Simulation summary

amorphous C51H31Si18 (1.798 g/cm3) by r²SCAN+rVV10 (remark: a learned potential made the glass) => harmonic heat capacity (100 K) 0.236 J/(g K), harmonic heat capacity (150 K) 0.411 J/(g K), harmonic heat capacity (200 K) 0.583 J/(g K), harmonic heat capacity (250 K) 0.746 J/(g K), harmonic heat capacity (300 K) 0.896 J/(g K), harmonic heat capacity (400 K) 1.15 J/(g K)
amorphous In9Se91 by r²SCAN+rVV10 (remark: a learned potential made the glass) => harmonic heat capacity (100 K) 0.224 J/(g K), harmonic heat capacity (150 K) 0.260 J/(g K), harmonic heat capacity (200 K) 0.277 J/(g K), harmonic heat capacity (250 K) 0.285 J/(g K), harmonic heat capacity (300 K) 0.291 J/(g K), harmonic heat capacity (400 K) 0.296 J/(g K)
amorphous (Al2O3)0.397(Ta2O5)0.328(HfO2)0.276 by r²SCAN+rVV10 (remark: a learned potential made the glass) => harmonic heat capacity (500 K) 0.450 J/(g K), harmonic heat capacity (600 K) 0.470 J/(g K)
amorphous (Ta2O5)0.538(SiO2)0.462 by r²SCAN+rVV10 (remark: a learned potential made the glass) => harmonic heat capacity (500 K) 0.412 J/(g K), harmonic heat capacity (600 K) 0.430 J/(g K)
amorphous Si51La36Al13 oxide by r²SCAN+rVV10 (remark: a learned potential made the glass) => harmonic heat capacity (100 K) 0.206 J/(g K), harmonic heat capacity (150 K) 0.301 J/(g K), harmonic heat capacity (200 K) 0.376 J/(g K), harmonic heat capacity (250 K) 0.436 J/(g K), harmonic heat capacity (300 K) 0.485 J/(g K), harmonic heat capacity (400 K) 0.554 J/(g K)
amorphous Hf0.78La0.22O0.868N0.682 by r²SCAN+rVV10 (remark: a learned potential made the glass) => harmonic heat capacity (500 K) 0.297 J/(g K), harmonic heat capacity (600 K) 0.306 J/(g K)
amorphous Ge32Te35S33 (at.%) by r²SCAN+rVV10 (remark: a learned potential made the glass) => harmonic heat capacity (100 K) 0.206 J/(g K), harmonic heat capacity (150 K) 0.249 J/(g K), harmonic heat capacity (200 K) 0.273 J/(g K), harmonic heat capacity (250 K) 0.287 J/(g K), harmonic heat capacity (300 K) 0.295 J/(g K), harmonic heat capacity (400 K) 0.305 J/(g K)
amorphous Ge16As9P7Se68 (at.%) by r²SCAN+rVV10 (remark: a learned potential made the glass) => harmonic heat capacity (500 K) 0.328 J/(g K), harmonic heat capacity (600 K) 0.330 J/(g K)
amorphous La54Y24Al22 oxynitride with 48% N by r²SCAN+rVV10 (remark: a learned potential made the glass) => harmonic heat capacity (500 K) 0.419 J/(g K), harmonic heat capacity (600 K) 0.430 J/(g K)
amorphous Si0.6B0.32Al0.08O0.72N0.72 by r²SCAN+rVV10 (remark: a learned potential made the glass) => harmonic heat capacity (500 K) 1.04 J/(g K), harmonic heat capacity (600 K) 1.12 J/(g K)
amorphous Zr68Si32 (at.%) by r²SCAN (remark: a learned potential made the glass) => harmonic heat capacity (500 K) 0.341 J/(g K), harmonic heat capacity (600 K) 0.344 J/(g K)
amorphous Ga17Te77Se6 (at.%) by r²SCAN+rVV10 (remark: a learned potential made the glass) => harmonic heat capacity (100 K) 0.175 J/(g K), harmonic heat capacity (150 K) 0.196 J/(g K), harmonic heat capacity (200 K) 0.204 J/(g K), harmonic heat capacity (250 K) 0.209 J/(g K), harmonic heat capacity (300 K) 0.211 J/(g K), harmonic heat capacity (400 K) 0.214 J/(g K)
amorphous Sc36Al35Hf29 oxide by r²SCAN+rVV10 (remark: a learned potential made the glass) => harmonic heat capacity (500 K) 0.556 J/(g K), harmonic heat capacity (600 K) 0.578 J/(g K)
amorphous (HfO2)0.431(Ta2O5)0.198(SiO2)0.371 by r²SCAN+rVV10 (remark: a learned potential made the glass) => harmonic heat capacity (500 K) 0.403 J/(g K), harmonic heat capacity (600 K) 0.421 J/(g K)
amorphous C48H27B25 (2.213 g/cm3) by r²SCAN+rVV10 (remark: a learned potential made the glass; the glass is under strong stress) => harmonic heat capacity (500 K) 1.64 J/(g K), harmonic heat capacity (600 K) 1.86 J/(g K)
amorphous Fe84.7B7.8P3.8Si2.8Cu0.7C0.2 by r²SCAN (remark: a learned potential made the glass) => harmonic heat capacity (500 K) 0.473 J/(g K), harmonic heat capacity (600 K) 0.479 J/(g K)
amorphous Hf47Ti29Lu24 oxide by r²SCAN+rVV10 (remark: a learned potential made the glass) => harmonic heat capacity (100 K) 0.133 J/(g K), harmonic heat capacity (150 K) 0.200 J/(g K), harmonic heat capacity (200 K) 0.253 J/(g K), harmonic heat capacity (250 K) 0.292 J/(g K), harmonic heat capacity (300 K) 0.321 J/(g K), harmonic heat capacity (400 K) 0.358 J/(g K)
amorphous Si54N46 at 2.725 g/cm³ by r²SCAN+rVV10 (remark: a learned potential made the glass) => harmonic heat capacity (100 K) 0.193 J/(g K), harmonic heat capacity (150 K) 0.352 J/(g K), harmonic heat capacity (200 K) 0.494 J/(g K), harmonic heat capacity (250 K) 0.612 J/(g K), harmonic heat capacity (300 K) 0.708 J/(g K), harmonic heat capacity (400 K) 0.846 J/(g K)
amorphous (Al2O3)0.6(Ta2O5)0.4 by r²SCAN+rVV10 (remark: a learned potential made the glass) => harmonic heat capacity (500 K) 0.516 J/(g K), harmonic heat capacity (600 K) 0.540 J/(g K)
amorphous Si0.77Mg0.23O1.038N0.488 by r²SCAN+rVV10 (remark: a learned potential made the glass) => harmonic heat capacity (100 K) 0.230 J/(g K), harmonic heat capacity (150 K) 0.393 J/(g K), harmonic heat capacity (200 K) 0.533 J/(g K), harmonic heat capacity (250 K) 0.650 J/(g K), harmonic heat capacity (300 K) 0.748 J/(g K), harmonic heat capacity (400 K) 0.893 J/(g K)
amorphous Si66.6N33.2H0.2 (2.9 g/cm3) by r²SCAN+rVV10 (remark: a learned potential made the glass) => harmonic heat capacity (500 K) 0.890 J/(g K), harmonic heat capacity (600 K) 0.936 J/(g K)
amorphous (ZrO2)0.81(Al2O3)0.19 by r²SCAN+rVV10 (remark: a learned potential made the glass) => harmonic heat capacity (100 K) 0.182 J/(g K), harmonic heat capacity (150 K) 0.297 J/(g K), harmonic heat capacity (200 K) 0.390 J/(g K), harmonic heat capacity (250 K) 0.461 J/(g K), harmonic heat capacity (300 K) 0.514 J/(g K), harmonic heat capacity (400 K) 0.582 J/(g K)
amorphous (TiO2)0.743(Nb2O5)0.138(Sc2O3)0.06(ZrO2)0.06 by r²SCAN+rVV10 (remark: a learned potential made the glass) => harmonic heat capacity (100 K) 0.221 J/(g K), harmonic heat capacity (150 K) 0.356 J/(g K), harmonic heat capacity (200 K) 0.463 J/(g K), harmonic heat capacity (250 K) 0.543 J/(g K), harmonic heat capacity (300 K) 0.602 J/(g K), harmonic heat capacity (400 K) 0.679 J/(g K)
amorphous Ge7Sb35Se58 (at.%) by r²SCAN+rVV10 (remark: a learned potential made the glass) => harmonic heat capacity (500 K) 0.263 J/(g K), harmonic heat capacity (600 K) 0.264 J/(g K)
amorphous Si40N35H25 (2.355 g/cm3) by r²SCAN+rVV10 (remark: a learned potential made the glass) => harmonic heat capacity (500 K) 1.10 J/(g K), harmonic heat capacity (600 K) 1.18 J/(g K)
amorphous Ge44Sb24Se32 (at.%) by r²SCAN+rVV10 (remark: a learned potential made the glass) => harmonic heat capacity (100 K) 0.206 J/(g K), harmonic heat capacity (150 K) 0.244 J/(g K), harmonic heat capacity (200 K) 0.261 J/(g K), harmonic heat capacity (250 K) 0.270 J/(g K), harmonic heat capacity (300 K) 0.276 J/(g K), harmonic heat capacity (400 K) 0.281 J/(g K)
amorphous Co64Zr17Fe7B12 (at.%) by r²SCAN (remark: a learned potential made the glass) => harmonic heat capacity (100 K) 0.223 J/(g K), harmonic heat capacity (150 K) 0.299 J/(g K), harmonic heat capacity (200 K) 0.342 J/(g K), harmonic heat capacity (250 K) 0.367 J/(g K), harmonic heat capacity (300 K) 0.382 J/(g K), harmonic heat capacity (400 K) 0.400 J/(g K)
amorphous (HfO2)0.565(ZrO2)0.305(Al2O3)0.073(Nb2O5)0.056 by r²SCAN+rVV10 (remark: a learned potential made the glass) => harmonic heat capacity (100 K) 0.137 J/(g K), harmonic heat capacity (150 K) 0.211 J/(g K), harmonic heat capacity (200 K) 0.270 J/(g K), harmonic heat capacity (250 K) 0.315 J/(g K), harmonic heat capacity (300 K) 0.348 J/(g K), harmonic heat capacity (400 K) 0.391 J/(g K)
amorphous (HfO2)0.4(ZrO2)0.4(BaO)0.2 by r²SCAN+rVV10 (remark: a learned potential made the glass) => harmonic heat capacity (100 K) 0.147 J/(g K), harmonic heat capacity (150 K) 0.215 J/(g K), harmonic heat capacity (200 K) 0.267 J/(g K), harmonic heat capacity (250 K) 0.304 J/(g K), harmonic heat capacity (300 K) 0.332 J/(g K), harmonic heat capacity (400 K) 0.366 J/(g K)
amorphous In63Sn37 oxide by r²SCAN+rVV10 (remark: a learned potential made the glass) => harmonic heat capacity (500 K) 0.423 J/(g K), harmonic heat capacity (600 K) 0.435 J/(g K)
amorphous Sb13Te37Se23S27 (at.%) by r²SCAN+rVV10 (remark: a learned potential made the glass) => harmonic heat capacity (500 K) 0.272 J/(g K), harmonic heat capacity (600 K) 0.274 J/(g K)
amorphous Ge25Se46S29 (at.%) by r²SCAN+rVV10 (remark: a learned potential made the glass) => harmonic heat capacity (500 K) 0.379 J/(g K), harmonic heat capacity (600 K) 0.382 J/(g K)